{"compound": "Fe2OS", "space_group": "R-3m", "system": "on the lattice of Co2OS", "method": "PBE", "net moment [μB per atom]": 0.00}
{"compound": "Ga2AlSb3", "space_group": "I-4m2", "method": "LDA", "theoretical band gap [eV]": 0.22}
{"compound": "Ga2SeS", "space_group": "P-6m2", "system": "at 2 GPa", "method": "r2SCAN+rVV10", "volume [Å³ per atom]": 21.9}
{"compound": "SnGe9Si6", "space_group": "P3m1", "system": "+1% uniaxial strain along [0001], other dimensions held", "method": "PBE", "energy relative to the unstrained cell [meV/atom]": 0.999, "uniaxial stress, positive in tension [GPa]": 1.372}
{"compound": "BaVSb2", "space_group": "I4/mmm", "method": "LDA", "net moment [μB per atom]": 0.00}
{"compound": "ZrTaTi2Si4", "space_group": "Cmmm", "system": "-1.5% biaxial strain in the (001) plane", "method": "optB88-vdW", "theoretical band gap [eV]": 0.00}
{"compound": "WMo3N4", "space_group": "P-6m2", "method": "LDA", "elastic constant C33 [GPa]": 833.5, "elastic constant C44 [GPa]": 252.0, "Poisson's ratio (Hill average)": 0.252, "longitudinal speed of sound in a polycrystal [km/s]": 8.026, "transverse speed of sound in a polycrystal [km/s]": 4.623, "elastic Debye temperature [K]": 715.4}
{"compound": "lanthanum dititanate", "space_group": "Cmc21", "method": "PBE+U", "mean electron mass [electron masses]": 2.10}
{"compound": "YSc3AlN5", "space_group": "Imm2", "system": "+2.4% biaxial strain in the (010) plane", "method": "MACE-MPA-0 (machine-learned potential)", "volume [Å³ per atom]": 12.0}
{"compound": "germanium(IV) nitride", "space_group": "P31c", "system": "-1% biaxial strain in the (10-10) plane", "method": "PBEsol", "theoretical smallest direct gap [eV]": 2.299}
{"compound": "ZrTi2SnS8", "system": "2D form, +4% biaxial strain in its plane", "method": "PBEsol", "mean distance to the nearest neighbour [Å]": 2.459, "height between the outermost atoms [Å]": 3.045, "shortest distance from Ti to its first shell of neighbours [Å]": 2.349, "longest distance from Ti to its first shell of neighbours [Å]": 2.582}
{"compound": "TiTa2NbCo8", "space_group": "R3m", "system": "+1.6% uniaxial strain along [0001]", "method": "PBEsol", "lattice constant a [Å]": 4.664, "lattice constant c [Å]": 23.31, "density [g/cm³]": 11.05, "mean distance to the nearest neighbour [Å]": 2.452, "shortest distance from Co to its first shell of neighbours [Å]": 2.307, "longest distance from Co to its first shell of neighbours [Å]": 2.375}
{"compound": "IrPtGeSi", "space_group": "Pm", "system": "-0.5% biaxial strain in the (010) plane", "method": "PBE", "density of states within about 0.2 eV of the Fermi level [states/eV per atom]": 0.155, "energy relative to the unstrained cell [meV/atom]": 0.742, "mean in-plane stress, positive in tension [GPa]": -1.479}
{"compound": "InGaSe2", "space_group": "P-3m1", "system": "+2.4% biaxial strain in the (0001) plane", "method": "LDA", "energy relative to the unstrained cell [meV/atom]": 8.152, "mean in-plane stress, positive in tension [GPa]": 2.096}
{"compound": "TaPtS4", "space_group": "P2/m", "method": "r2SCAN+D3(BJ)", "density of states within about 0.2 eV of the Fermi level [states/eV per atom]": 0.530}
{"compound": "AlB5N6", "space_group": "R32", "method": "LDA", "hole mass (harmonic mean over directions) [m_e]": 0.974}
{"compound": "W2CoPt", "space_group": "Pmm2", "system": "at 8 GPa", "method": "optB86b-vdW", "density of states within about 0.2 eV of the Fermi level [states/eV per atom]": 0.562, "mean Fermi velocity [10⁵ m/s]": 4.581}
{"compound": "Li8HfO6", "space_group": "R-3", "system": "-1.2% biaxial strain in the (11-20) plane", "method": "PBEsol", "energy relative to the unstrained cell [meV/atom]": 1.813, "mean in-plane stress, positive in tension [GPa]": -2.615}
{"compound": "TaNbO5", "space_group": "Pmn21", "method": "PBEsol", "lattice constant a [Å]": 3.834, "lattice constant b [Å]": 3.901, "lattice constant c [Å]": 12.96, "density [g/cm³]": 6.066, "mean distance to the nearest neighbour [Å]": 1.885}
{"compound": "half-Heusler TaFeSb", "system": "-0.5% biaxial strain in the (001) plane", "method": "PET-OMat-S (machine-learned potential)", "energy relative to the unstrained cell [meV/atom]": 1.029, "mean in-plane stress, positive in tension [GPa]": -1.855}
{"compound": "CuF", "space_group": "P63/mmc", "method": "PBEsol", "remark": "doubtful", "density of states within about 0.2 eV of the Fermi level [states/eV per atom]": 0.482}
{"compound": "Si2GeSn", "space_group": "Pmm2", "system": "+3% biaxial strain in the (001) plane", "method": "GFN1-xTB (tight binding)", "remark": "without LO-TO splitting", "top optical phonon [cm⁻¹]": 433}
{"compound": "ZrTa4C5", "space_group": "R-3m", "system": "+3% biaxial strain in the (0001) plane", "method": "PBEsol", "density of states within about 0.2 eV of the Fermi level [states/eV per atom]": 0.274, "energy relative to the unstrained cell [meV/atom]": 35.84, "mean in-plane stress, positive in tension [GPa]": 16.84}
{"compound": "Mg5S3Se2", "space_group": "I-4m2", "method": "LDA", "remark": "doubtful", "hole mass (harmonic mean over directions) [m_e]": 0.655}
{"compound": "MgLaYO4", "space_group": "I4mm", "method": "r²SCAN", "remark": "doubtful: it includes the strain energy of another functional's geometry", "energy of formation [eV per atom]": -3.48}
{"compound": "TiSiC2", "space_group": "P63mc", "system": "+3% biaxial strain in the (0001) plane, other dimensions held", "method": "PET-MAD-S 1.6 (machine-learned potential)", "remark": "without LO-TO splitting", "top optical phonon [cm⁻¹]": 801}
{"compound": "AuCuSnBi", "space_group": "P3m1", "method": "PBE", "energy of formation [eV per atom]": -0.04}
{"compound": "TaNbAsP", "space_group": "Imm2", "system": "+0.8% biaxial strain in the (001) plane", "method": "PBE", "longest distance from Ta to its first shell of neighbours [Å]": 2.627, "strain normal to the (001) plane [%]": -0.746}
{"compound": "Li2TaNbO6", "space_group": "R3", "system": "-2.25% biaxial strain in the (11-20) plane", "method": "vdW-DF-cx", "theoretical band gap [eV]": 3.45}
{"compound": "HfGeSi", "space_group": "Fdd2", "method": "r2SCAN+rVV10", "density of states within about 0.2 eV of the Fermi level [states/eV per atom]": 0.306}
{"compound": "RhCo", "space_group": "P-6m2", "system": "+3% biaxial strain in the (0001) plane", "method": "PET-OMat-S (machine-learned potential)", "lowest optical phonon at the zone centre (negative if imaginary) [cm⁻¹]": 162.6}
{"compound": "Sc2GaAlO6", "space_group": "Cm", "system": "+0.75% uniaxial strain along [100]", "method": "PBEsol", "lattice constant a [Å]": 11.85, "lattice constant b [Å]": 3.052, "lattice constant c [Å]": 6.348, "density [g/cm³]": 4.277, "mean distance to the nearest neighbour [Å]": 1.924, "shortest distance from Al to its first shell of neighbours [Å]": 1.912}